First-principles data

Crystal, Case, Functional, Remark, Result
"one Ar atom on free-standing monolayer 1H-WS2 with two S vacancies, one in each face and as close as they can be", -, RPBE-D3(0) on r2SCAN+rVV10 geometries, "r2SCAN+rVV10 missed its lab check on the few such cases measured; bonds of the sheet break open; new bonds form within the sheet; an electronic state is unsure; partly strain, at r2SCAN+rVV10's lattice constant", permeation transition-state energy relative to the gas phase 8.30 eV; energy difference between the permeation transition state and the physisorbed state 8.46 eV
layered hexagonal (held flat) AlN with Lu on 8.33% of the cation sites, "clamped to the wurtzite phase's (0001) plane at 0% biaxial strain, one quasi-random Al44Lu4N48 cell", PBEsol, not checked against measurements, relative energy with respect to the wurtzite film 362.0 meV per formula unit
a-SiCN:H with 39 at.% H (modeled as Si36N22C28H54), "reaction Si-H + HBr → Si-Br + H2 of one molecule with one Si-H bond, lowest value found among bonds of this type", r2SCAN on r2SCAN+rVV10 geometries, "barely checked against measurements; the glass is a bond-switching model; probably about 0.2 eV too low, to judge by coupled cluster on molecules", energy of the activated complex relative to the free gas and the bare glass 0.63 eV
an isolated pair of neutral F and Ge atoms, "lowest electronic state found, classical scattering by the repulsive part of the potential, by centre-of-mass energy", scalar-relativistic CCSD(T), not checked against measurements, σMT(E = 100 eV) 2.53 Å²; σMT(E = 300 eV) 1.51 Å²; σMT(E = 1000 eV) 0.711 Å²; σMT(E = 3000 eV) 0.322 Å²
gas-phase reaction AlH(N(CH3)2)2 → AlH2(N(CH3)2) + CH3NCH2, -, transition-state theory on CCSD(T)//PBE0-D3(BJ) with Lindemann falloff, the same calculation in ωB97M-V missed its lab check on main-group rates, log10 of the rate constant in s⁻¹ at 300 °C in 100 Pa of N2 -3.4
one Li atom on free-standing graphene with a trivacancy, -, RPBE on r2SCAN+rVV10 geometries, not checked against measurements; leaving the opening costs more, energy barrier for passing through the monolayer from the landing site 0.49 eV
a-Si3N4 surface bearing 4.3 NH2 groups and 4.3 NH groups per nm², "reaction N-H* + TiBr4 → N-TiBr3* + HBr, 1.16 nm² supercell, gas pressure 10 Pa", transition-state theory on optB88-vdW//r2SCAN+rVV10, not checked against measurements; its edge-sharing tetrahedra may be unusually reactive; one patch of a glass that a learned potential made; the adsorbed by-product has given its proton to another atom; the slab has a lower form, EA (Arrhenius) for volatile product desorption at 250 °C 0.53 eV; log10 of the rate coefficient for desorption of the gaseous product in s⁻¹ at 250 °C 11.0
gas-phase ion-pair formation e⁻ + InMe(NEtMe) → InMe⁻ + NEtMe⁺ (rearranged) + e⁻, -, B2GP-PLYP-D3(BJ)//ωB97X-D3(BJ), not checked against measurements, thermochemical onset at 0 K 6.14 eV